In-Ga-O in the amorphous phase (In:Ga at. ratio 2:1), Ga atom (bonded to 5 O; 3.02 Å from the defect) at an O vacancy holding two H (charge 0; as two H on metals; the missing O was bonded to 1 In and 2 Ga; nearest metals Ga at 1.9 Å, Ga at 2.0 Å, In at 2.5 Å, In at 3.1 Å and In at 3.3 Å)
functional: r²SCAN
remark: such values missed their lab check; a learned potential made the glass; the sign means little, as η is near 1
⁷¹Ga QCC (C_Q): 14.5 MHz
EFG asymmetry parameter η: 0.94

In-Ga-O in the amorphous phase (In:Ga at. ratio 1:5), Ga atom (bonded to 5 O; 3.57 Å from the defect) at an O vacancy with one H 2.8 Å away (charge -1; as H on metal; the missing O was bonded to 3 Ga; the metals nearest to the vacant site are Ga at 1.5 Å, Ga at 1.7 Å, Ga at 2.2 Å, Ga at 3.2 Å and Ga at 3.3 Å)
functional: r²SCAN
remark: such values missed their lab check; a learned potential made the glass; metals trap two of the electrons, and in HSE06 such forms are almost never as stable as charge +1
⁷¹Ga QCC (C_Q): -21.1 MHz
EFG asymmetry parameter η: 0.82

In-Ga-O in the amorphous phase (In:Ga at. ratio 1:1), Ga atom (bonded to 3 O and 1 H; to 4 O without the defect; 1.76 Å from the defect) at an O vacancy holding one H (charge +1; as H on metal; the missing O was bonded to 1 In and 2 Ga; nearest metals Ga at 1.9 Å, Ga at 1.9 Å, In at 2.4 Å, In at 3.4 Å and Ga at 3.5 Å)
functional: r²SCAN
remark: such values missed their lab check; a learned potential made the glass
⁷¹Ga QCC (C_Q): 29.7 MHz
EFG asymmetry parameter η: 0.55

amorphous oxide with a metal composition of In:Ga:Zn = 1:4:1, Ga atom (bonded to 5 O at 1.84 to 2.12 Å), defect-free, melt-quenched sample 6
functional: LAK on r²SCAN geometries
remark: such values missed their lab check; a learned potential made the glass; the sign means little, as η is near 1
⁷¹Ga QCC (C_Q): 16.3 MHz

In-Ga-O in the amorphous phase (In:Ga at. ratio 1:2), Ga atom (bonded to 4 O; 3.04 Å from the defect) at an O vacancy holding two H (charge 0; as two H on metals; the missing O was bonded to 2 In and 1 Ga; nearest metals Ga at 1.9 Å, Ga at 2.7 Å, In at 2.9 Å, Ga at 3.2 Å and In at 3.3 Å)
functional: LAK on r²SCAN geometries
remark: such values missed their lab check; a learned potential made the glass
⁷¹Ga QCC (C_Q): -14.8 MHz

amorphous Ga-Zn oxide (Ga:Zn = 5:1), Ga atom (bonded to 4 O; to 5 O without the defect; 1.96 Å from the defect) at an O vacancy holding one H (charge +1; as H on metal; the missing O was bonded to 3 Ga; nearest metals Ga at 1.6 Å, Ga at 2.0 Å, Ga at 3.0 Å, Ga at 3.1 Å and Zn at 3.3 Å)
functional: LAK on r²SCAN geometries
remark: such values missed their lab check; a learned potential made the glass; includes a lasting rearrangement of the glass
⁷¹Ga QCC (C_Q): 12.9 MHz

amorphous In-Ga-Zn oxide (In:Ga:Zn = 1:2:1), Ga atom (bonded to 4 O; 2.88 Å from the defect) at an O vacancy (charge +2; the missing O was bonded to 2 Ga and 1 Zn; nearest metals Ga at 2.5 Å, Zn at 2.7 Å, Ga at 2.7 Å, Ga at 2.9 Å and Ga at 3.1 Å)
functional: LAK on r²SCAN geometries
remark: such values missed their lab check; a learned potential made the glass
⁷¹Ga QCC (C_Q): -10.5 MHz

amorphous Ga2O3, Ga atom (bonded to 5 O at 1.90 to 2.00 Å), defect-free, quenched sample 6
functional: r²SCAN with semicore states
remark: such values missed their lab check; a learned potential made the glass
⁷¹Ga QCC (C_Q): 23.6 MHz

amorphous oxide with a metal composition of In:Ga:Zn = 3:2:1, Ga atom (bonded to 5 O; 3.35 Å from the defect) at an O vacancy holding one H (charge -1; as H on metal; the missing O was bonded to 2 In and 2 Ga; nearest metals Ga at 1.6 Å, Ga at 1.7 Å, In at 2.5 Å, In at 2.9 Å and In at 3.5 Å)
functional: HSE06 on r²SCAN geometries
remark: such values missed their lab check; a learned potential made the glass; metals trap two of the electrons, and in HSE06 such forms are almost never as stable as charge +1; includes a lasting rearrangement of the glass
⁷¹Ga QCC (C_Q): -22.4 MHz

amorphous oxide with a metal composition of In:Ga:Zn = 2:1:2, Ga atom (bonded to 5 O; 3.89 Å from the defect) at an O vacancy (charge 0; the missing O was bonded to 2 In and 1 Zn; nearest metals In at 1.9 Å, Zn at 2.3 Å, Zn at 2.6 Å, In at 2.7 Å and Zn at 3.2 Å)
functional: HSE06 on r²SCAN geometries
remark: such values missed their lab check; a learned potential made the glass; it may ionize in a larger cell
⁷¹Ga QCC (C_Q): -19.0 MHz

amorphous Ga-Zn oxide (Ga:Zn = 1:2), Ga atom (with a share of the trapped electrons; neighbours O at 1.83, 1.91 and 1.91 Å; nearest metal Ga at 2.52 Å; 1.5 Å from the defect) at an O vacancy with one H 2.8 Å away (charge -1; as H on metal; the missing O was bonded to 3 Ga; the metals nearest to the vacant site are Ga at 1.5 Å, Ga at 1.6 Å, Ga at 2.5 Å, Zn at 3.3 Å and Zn at 3.7 Å)
functional: HSE06 on r²SCAN geometries
remark: such values missed their lab check; a learned potential made the glass; metals trap two of the electrons, and in HSE06 such forms are almost never as stable as charge +1
⁷¹Ga QCC (C_Q): -27.0 MHz
EFG asymmetry parameter η: 0.74

Ga-Zn-O in the amorphous phase (Ga:Zn at. ratio 2:1), Ga atom (with a share of the trapped electrons; neighbours O at 1.88, 1.89 and 1.93 Å; nearest metal Ga at 2.56 Å; 1.65 Å from the defect) at an O vacancy (charge 0; the missing O was bonded to 2 Ga and 1 Zn; nearest metals Ga at 1.4 Å, Ga at 1.6 Å, Zn at 2.4 Å, Ga at 3.1 Å and Ga at 3.3 Å)
functional: HSE06 on r²SCAN geometries
remark: such values missed their lab check; a learned potential made the glass
⁷¹Ga QCC (C_Q): 14.0 MHz
EFG asymmetry parameter η: 0.55

a-InGaZnO4 at a low density of 5.53 g/cm³, Ga atom (bonded to 4 O; 2.91 Å from the defect) at an O vacancy with one H 2.7 Å away (charge -1; as H on metal; the missing O was bonded to 1 Ga and 2 Zn; the metals nearest to the vacant site are Ga at 1.4 Å, Zn at 1.8 Å, Ga at 2.9 Å, Zn at 3.4 Å and Ga at 3.7 Å)
functional: LAK on r²SCAN geometries
remark: such values missed their lab check; a learned potential made the glass; metals trap two of the electrons, and in HSE06 such forms are almost never as stable as charge +1
⁷¹Ga QCC (C_Q): -8.6 MHz

amorphous oxide with a metal composition of In:Ga:Zn = 2:3:1, Ga atom (bonded to 4 O; 3.72 Å from the defect) at an O vacancy holding one H (charge +1; as H on metal; the missing O was bonded to 2 Ga and 1 Zn; nearest metals Ga at 1.7 Å, Zn at 2.2 Å, Ga at 2.2 Å, Zn at 2.8 Å and Ga at 3.2 Å)
functional: r²SCAN
remark: such values missed their lab check; a learned potential made the glass; includes a lasting rearrangement of the glass
⁷¹Ga QCC (C_Q): -16.0 MHz
EFG asymmetry parameter η: 0.18

Ga-Zn-O in the amorphous phase (Ga:Zn at. ratio 1:1), Ga atom (with a share of the trapped electrons; neighbours O at 1.85, 1.97 and 2.00 Å; nearest metal Zn at 2.40 Å; 1.68 Å from the defect) at an O vacancy (charge 0; the missing O was bonded to 2 Ga and 1 Zn; nearest metals Zn at 1.4 Å, Ga at 1.7 Å, Ga at 3.0 Å, Ga at 3.1 Å and Ga at 3.4 Å)
functional: LAK on r²SCAN geometries
remark: such values missed their lab check; a learned potential made the glass
⁷¹Ga QCC (C_Q): -30.8 MHz
EFG asymmetry parameter η: 0.45

amorphous In-Ga-Zn oxide (In:Ga:Zn = 3:1:2), Ga atom (bonded to 4 O; 3.57 Å from the defect) at an O vacancy holding one H (charge -1; as H on metal; the missing O was bonded to 1 In and 3 Zn; nearest metals Zn at 1.7 Å, Zn at 1.9 Å, In at 2.0 Å, Zn at 2.1 Å and Zn at 3.3 Å)
functional: r²SCAN
remark: such values missed their lab check; a learned potential made the glass; it may ionize in a larger cell; metals trap two of the electrons, and in HSE06 such forms are almost never as stable as charge +1
⁷¹Ga QCC (C_Q): 15.5 MHz
EFG asymmetry parameter η: 0.44

amorphous oxide with a metal composition of In:Ga:Zn = 1:1:2, Ga atom (bonded to 4 O and 1 H; to 4 O without the defect; 1.78 Å from the defect) at an O vacancy with one H 3.1 Å away (charge -1; as H on metal; the missing O was bonded to 2 Ga and 1 Zn; the metals nearest to the vacant site are In at 1.8 Å, Zn at 2.1 Å, Ga at 2.7 Å, In at 3.0 Å and Ga at 3.1 Å)
functional: LAK on r²SCAN geometries
remark: such values missed their lab check; a learned potential made the glass; it may ionize in a larger cell; metals trap two of the electrons, and in HSE06 such forms are almost never as stable as charge +1
⁷¹Ga QCC (C_Q): 22.5 MHz